Simulation summary

r2SCAN+rVV10 predicts that the reaction Cl* + H* → HCl(g) (recombinative desorption) with one atom from each of two neighbouring top atoms that aren't dimerised (SiH-Cl and SiH-H) on otherwise H-saturated Si(001)-2×1 with in-plane strain ε∥ = −3.0% (2.22 nm² surface cell) has a change in activation barrier due to zero-point energy of -0.09 eV and a zero-point vibrational energy (ZPVE) correction to the reaction energy for forming the separated products of -0.07 eV.